First-principles data

r²SCAN predicts that V₂GaC (112̄0) (space group R3m, rhombohedral) (5.8 Å film) has a theoretical bandgap energy of 0.0 eV. HSE predicts that TiPd (110) (space group P4/mmm, tetragonal) (9.9 Å film) has a theoretical bandgap energy of 0.0 eV. HISS gives the (11-20) surface of SrAg2Te2 (space group P-3m1) (9.3 Å film) a theoretical bandgap energy of 2.3 eV. HSE predicts that ScTiHf2Pd12 (space group I4/mmm) has a theoretical bandgap energy of 0.0 eV.